Calculated properties

PBEsol predicts that hexagonal HfZr [P-6m2] (-1.5% (0001) biaxial strain) has a computed band gap Eg of 0.00 eV. rev-vdW-DF2 predicts that tetragonal Cr2SeTe [P4mm] (uniaxial strain ∥ [100]: +2.4%, transverse dimensions constant) has an electronic density of states near the Fermi level (within about 0.2 eV) of 0.794 states/eV per atom, a ⟨vF⟩ of 2.183 10⁵ m/s, a spin polarization around the Fermi energy of 42.84 %, a maximum spin magnetic moment on a single atom of 0.536 μ_B, a total energy per atom referenced to zero strain of 3.880 meV per atom and an applied uniaxial stress (σ > 0 for tension) of 2.380 GPa. PBE+D3(BJ) predicts that trigonal CdZnSSe [P3m1] (uniaxial strain ε = +3.6% along [0001]) has a harmonic average of the effective mass of holes over crystal directions of 0.220 m0, a total energy per atom referenced to zero strain of 8.208 meV per atom and an applied uniaxial stress (σ > 0 for tension) of 3.261 GPa. PBE gives β′-NbRu (uniaxial strain ε = -0.5% along [110]) a lowest zone-center optical phonon frequency (negative if imaginary) of 132.8 cm-1.